Simulation summary

## Co3Al2 (space group P4/mmm)
optPBE-vdW results
formation energy from the elements: -0.4 eV/atom

## Zr3Ta3In2 (space group I4mm)
AM05 results
remark: doubtful: it includes the strain energy of another functional's geometry
formation energy from the elements: -0.1 eV/atom